DFT results

N dangling bond (two Si back-bonds) carrying added H in the interface region of Si3N4 on polar GaN, interface 2 between GaN (N face, (000-1)) and amorphous Si3N4, 4.6 Å into the Si3N4 / r2SCAN (remark: one site in one model; this method missed its lab check) / N-H bond length (charge state 0): 1.017 Å / harmonic N-H stretch wavenumber (charge state 0): 3479 cm-1 / anharmonic N-H stretch wavenumber (charge state 0): 3331 cm-1 / harmonic N-D stretch wavenumber (charge state 0): 2542 cm-1 / anharmonic N-D stretch wavenumber (charge state 0): 2463 cm-1